| crystal | space group | case | theory | surface energy [J/m2] |
|---|---|---|---|---|
| barium scandium silicide BaScSi | #129 | (001) surface | r2SCAN+rVV10 | 0.44 |